Simulation summary

aqueous conversion of [In(NH2OH)2(H2O)4]³⁺ (octahedral, singlet, ligand bound by 2 O on N, protonated at amine N ×2) to [In(NH2OH)2(H2O)5]³⁺ (capped octahedral, singlet, ligand bound by 2 O on N, protonated at amine N ×2), balanced by liquid water; ligand, in any protonation state: hydroxylamine / ωB97M-V/SMD//B3LYP-D4 with 12 explicit outer waters and a learned potential's vibrations (remark: not checked against measurements; unsure by about 10 kJ/mol) / ΔG°(25 °C) 26.0 kJ mol⁻¹
clean Si(001)-2×1, with its top layer of Ge, reaction Sb (second layer) + Ge (top layer) → Sb (top layer) + Ge (second layer) (direct exchange between the top two layers; the two bonded atoms swap places directly, with no adatom or vacancy to help), 2.36 nm² cell / RPBE//r²SCAN+rVV10 (remark: not checked against measurements) / energy change of the reaction -0.52 eV / ΔEr (product at best site found) -0.70 eV
amorphous 2:2:1 indium-gallium-zinc oxide, O atom (of a hydroxyl; neighbours Zn at 2.02 Å (which has 4 O), Ga at 2.03 Å (5 O), In at 2.30 Å (6 O); H at 0.971 Å; 0.97 Å from the defect) at interstitial H (charge +1; as a hydroxyl; nearest metals Ga at 2.4 Å, In at 2.5 Å, Ga at 2.5 Å, Zn at 2.6 Å and Ga at 2.9 Å) / r2SCAN meta-GGA (remark: such values missed their lab check; a learned potential made the glass) / oxygen-17 quadrupolar coupling C_Q -5.68 MHz / EFG asymmetry parameter η 0.48
reaction NH3* + F* → NH2* + HF* on the Rh(111) surface / r²SCAN+rVV10//rev-vdW-DF2 (remark: not checked against measurements; the slab's lower magnetic state isn't used) / reaction energy relative to isolated adsorbed species, without coadsorbate interactions 0.51 eV
CH3C(O)CHC(CH)O(a) → CH3C(O)CHC(C)O(a) + H(a) on the Si-terminated (111) face of CoSi2 / rev-vdW-DF2 (remark: not checked against measurements; the surface itself rearranges) / reaction energy relative to isolated adsorbed species, without coadsorbate interactions 0.22 eV
*SiCl → *Cl + *Si on TiSi2(111) (C54 phase, Si-terminated) / r²SCAN+rVV10//rev-vdW-DF2 (remark: the same calculation in rev-vdW-DF2 missed its lab check) / activation energy from the adsorbed reactant 0.55 eV
alpha-Al2O3 (R-3c), Bi on Al's site, in its lowest form at each charge / DD-r²SCAN (remark: the supercell may bias an open shell's anisotropy; not checked against measurements) / linear strain dependence of the formation energy under in-plane biaxial tension on (001), defect charge +1, Fermi level pinned at the valence band edge -387 meV/% / dE_f/dε (uniaxial stress ∥ [100], tensile ε > 0, q = +1, EF = E_VBM) -136 meV/%
gas-phase reaction CH3CH(CH3)NHCCH → CH3CHCH2 + CHCNH2 / transition-state theory on PBE0-D3(BJ) with Lindemann falloff (remark: the same calculation in ωB97M-V missed its lab check on main-group rates) / log10(k_uni/s⁻¹) at 300 °C, 100 Pa N2 buffer gas -10.6
V_O with added S near the a-SiO2/a-InGaZnO4 interface (model 2), within non-crystalline SiO2, 0.4 Å from interface no. 1 / HISS (remark: one site in one model; includes a wider rearrangement of the stack; not checked against measurements) / sulfur binding energy (positive when bound, relative to the free atom) for a charge-conserving reaction at q = +2 3.21 eV / sulfur binding energy (positive when bound, relative to the free atom) for a charge-conserving reaction at q = +1 3.63 eV / sulfur binding energy (positive when bound, relative to the free atom) for a charge-conserving reaction at q = 0 4.35 eV / E_bind of S (isolated-atom reference, positive = stable against loss of the atom), EF at the amorphous InGaZnO4 VBM 4.91 eV / energy required to remove the S atom to a free atom, with the Fermi level at midgap of amorphous InGaZnO4 3.68 eV / detachment energy of sulfur as a free atom when the Fermi level lies at the conduction band edge of amorphous InGaZnO4 4.35 eV
CrB-type NbB (Cmcm), r2SCAN structure, axes c < a < b / HSE06 hybrid DFT / ⟨vF⟩ 7.88 ×10⁵ m/s
amorphous indium-zinc oxide (1:5 In:Zn), Zn atom (neighbours O at 1.96, 2.00 and 2.01 Å; H at 1.70 Å; nearest metal Zn at 2.87 Å; 1.7 Å from the defect) at an O vacancy holding one H (charge +1; as H on metal; the missing O was bonded to 1 In and 4 Zn; nearest metals Zn at 1.8 Å, Zn at 2.2 Å, In at 2.2 Å, Zn at 2.6 Å and Zn at 2.7 Å) / HSE06 ΔSCF on r²SCAN geometries (remark: not checked against measurements; a learned potential made the glass; without the cell's charged background, about 0.2 eV higher per unit of positive charge) / Zn 2p core-level shift (CLS) from the mean Zn binding energy in the pristine film 0.28 eV
O vacancy near the SiO2/Si0.5Ge0.5(001) interface, Si0.5Ge0.5 coherently strained to Si, at a depth of 0.7 Å in amorphous SiO2 from interface 2, 2-fold coordinated by Si / HISS (remark: one site in one model; includes a wider rearrangement of the stack; the carrier is trapped on other atoms nearby; the same calculation in HSE06 missed its lab check) / effective correlation energy U_eff at charge state 0 4.40 eV
AlMe2Cl adsorbed on bare α-MoO3(010), coverage 0.77 per nm², reacted: its Al on 2 O, rearranged, and in the adsorbate 1 Al-C bond opened and 1 C-C bond formed / rev-vdW-DF2//r²SCAN+rVV10 (remark: not checked against measurements; electrons probably enter the slab's conduction band, so it's sensitive to the cell and method; counts from the monomer, though the vapour can be largely dimers; other products may be lower) / reactive chemisorption energy, gas-phase reference (negative = exothermic) -2.81 eV
the reaction AlH(CH3)F* → AlHF* + CH3* on Al-terminated Al3Ta(110) / optB88-vdW//rev-vdW-DF2 (remark: this method puts whole depositions too far uphill) / reaction energy relative to isolated adsorbed species, without coadsorbate interactions 0.75 eV
gas-phase dissociation Ru(allyl)2(cod)⁺ → Ru(allyl)(cod) + allyl⁺, cod: 1,5-cyclooctadiene / ωB97M-V//ωB97X-D3(BJ) (remark: not checked against measurements) / dissociation energy D_0 3.67 eV
surface reaction MoF5(ads) + SiH3(ads) → MoF4(ads) + SiH3F(ads) on Si-terminated tetragonal MoSi2(112) / r²SCAN+rVV10//rev-vdW-DF2 (remark: this method puts whole depositions too far uphill) / reaction energy relative to isolated adsorbed species, without coadsorbate interactions 0.30 eV
aqueous Si-O scission with HF as the etching species (Si(OH)3-OSiH3 cluster for SiO2), 1 further explicit water, etchant at 1 mol/L, associative path / PBE0-D3(BJ)/SMD//B3LYP-D4 (remark: this method missed its lab check) / Gibbs free energy barrier at 25 °C (largest rise from the reactants or any preceding minimum) 76.4 kJ mol⁻¹ / log10 of the per-bond transition state theory rate in s⁻¹ at 25 °C in 1 M etchant -0.6
gas-phase reaction ReCp(CO)2(NMe3) → ReCp(CO)(NMe3) + CO / PBE0-D3(BJ) (remark: not checked against measurements) / DH_298 (bond dissociation enthalpy) 291.6 kJ mol⁻¹ / ΔS_rxn at 298 K and 1 bar 175 J/(mol K)
gas-phase reaction Ir(iPr-amd)(chd) → Ir(iPr-amd) + chd, chd: 1,3-cyclohexadiene, iPr-amd: N,N'-diisopropylacetamidinato / PBE0-D3(BJ) / smallest Ir-C interatomic distance to the leaving ligand in the reactant 2.077 Å / upper end of the range of Ir–C distances to the leaving ligand in the optimized reactant structure 2.123 Å / summed Wiberg-Mayer bond order to the departing ligand 2.14 / net Bader charge on the leaving group in the reactant -0.23 e / unrelaxed electronic dissociation energy 609 kJ mol⁻¹
Sc3Ni4Si4 (Immm), r2SCAN structure, axes a < b < c / r2SCAN meta-GGA / G/A (ballistic) across (001) 0.340 ×10¹⁵ S/m² / G/A (ballistic) across (100) 0.410 ×10¹⁵ S/m² / G/A (ballistic) across (010) 0.266 ×10¹⁵ S/m² / G/A (ballistic) across (110) 0.381 ×10¹⁵ S/m² / G/A (ballistic) across (101) 0.403 ×10¹⁵ S/m² / G/A (ballistic) across (011) 0.290 ×10¹⁵ S/m²
Ru (0001), bare, reaction Ru(EtCp)2 → C14H17Ru* + H* (by C-H scission; Ru(EtCp)2 = bis(ethylcyclopentadienyl)ruthenium) at a full inhibitor layer of methanethiol (bound by MeSH → CH3S* + ½ H2; 6.3 per nm²), less one molecule per cell,, 1.57 nm² supercell / rev-vdW-DF2//r²SCAN+rVV10 (remark: not checked against measurements) / energy of the transition state with respect to the separated reactants 0.70 eV / activation energy from the adsorbed state 1.37 eV / ETS(inhibited) − ETS(uninhibited), each at its best site 2.54 eV / reaction energy to the adsorbed products, relative to the separated reactants 0.15 eV
amorphous indium-gallium oxide (3:1 In:Ga), In atom (bonded to 5 O; to 6 O without the defect; 2.45 Å from the defect) at an O vacancy (charge 0; the missing O was bonded to 3 In and 1 Ga; nearest metals Ga at 1.6 Å, In at 1.9 Å, In at 2.4 Å, In at 2.5 Å and In at 3.7 Å) / LAK on r²SCAN geometries (remark: such values missed their lab check, which had only other elements; a learned potential made the glass) / indium-115 quadrupolar coupling C_Q 293 MHz
ion-pair process e⁻ + Sn(SiCl3)Cl3 → [SnCl3]⁻ + [SiCl3]⁺ + e⁻ (gas phase) / B2GP-PLYP-D3(BJ)//ωB97X-D3(BJ) (remark: not checked against measurements) / thermochemical threshold at 0 K 6.36 eV
amorphous HfO2 surface with an OH density of 6.7 nm⁻², (cyclopentadienyl)tris(dimethylamido)hafnium adsorbed on a full inhibitor layer of trimethoxy(propyl)silane (bound by Si(nPr)(OMe)3 + H* → SiC5H13O2* + CH4O; 2.5 per nm²), 1.19 nm² supercell / optB88-vdW//r²SCAN+rVV10 (remark: not checked against measurements; one patch of a glass that a learned potential made) / molecular adsorption energy (negative if bound) -0.93 eV
anatase TiO2, (001) film strained 50% of the way to the lattice of LaNiO3, space group I41/amd / r²SCAN+rVV10 (remark: not checked against measurements) / average Ti bond length 1.948 Å / shortest bond distance involving titanium 1.935 Å / effective CN of Ti atoms 6 / maximum titanium offset with respect to its site in the ideal structure 0.00 Å / maximum oxygen offset with respect to its site in the ideal structure 0.01 Å
gaseous MgCp(NHMe), name: (cyclopentadienyl)(methylamido)magnesium / ωB97M-V//ωB97X-D3(BJ) (remark: not checked against measurements; the ion is at best metastable) / adiabatic electron affinity (EA_a) -0.10 eV / anion vertical detachment energy 0.46 eV
TiSi (Pnma), O migration by the interstitial mechanism, at the highest saddle for diffusion along [010], O next to 1 Si and 2 Ti / r2SCAN meta-GGA / closest O-Si contact 1.63 Å / closest O-Ti contact 1.91 Å / distance between the O atom and the closest Si site of the perfect lattice 1.24 Å / site-to-site distance d for the O jump 1.45 Å
β-Si3N4(0001) functionalized with NH2 at 6.0/nm² and NH at 6.0/nm², band of the Si-N stretch of NH2 bonded to Si (mixed with the motion of the slab's own bonds; 2 modes per cell) at the reacting site before the step N-H* + SiMe2(NMe2)2 → N-SiMe2(NMe2)* + HNMe2, cell area 1.5 nm² / DFT (PBEsol) / mean bond distance of the stretching bonds 1.732 Å
gas-phase electron-impact dissociative ionization e + HCHO → HCO⁺ + H + 2e / PBE0-D3(BJ)//ωB97X-D3(BJ) (remark: not checked against measurements) / thermochemical threshold at 0 K 12.01 eV
the aqueous oxidation of the Ge-H bond of GeH(SiH3)F-H (a cluster model of SiGe) by H2O2, 3 further explicit waters, etchant at 1 mol/L, an alternative to the lowest path found, one-step oxidation / ωB97M-V/C-PCM//B3LYP-D4 (remark: this method missed its lab check; probably too high, as this functional overestimates saddles with a long O-O bond; ωB97M-V's barriers for Ge and SiGe are far above those from measured etch rates) / Gibbs free energy barrier at 25 °C (largest rise from the reactants or any preceding minimum) 170.1 kJ mol⁻¹
cubic TaC (Fm-3m), Co-for-Ta substitution (Co_Ta) / r2SCAN meta-GGA / partial charge on cobalt from Bader analysis 0.85 e / Co site moment, m(Co) 1.90 Bohr magnetons / trace of the relaxation volume tensor -1.9 Å3 / closest Co-C contact 2.25 Å
Cr_Te defect in a free-standing 2H-MoTe2 monolayer / HSE06 hybrid DFT (remark: a hybrid suits the metal reservoir poorly; a lower bound, as the guest's own compounds aren't counted; not checked against measurements) / E^f(q = 0) at the Mo-rich limit, Cr chemical potential set by bulk bcc Cr 2.27 eV / E^f(q = 0) at the Te-rich limit, Cr chemical potential set by bulk bcc Cr 2.77 eV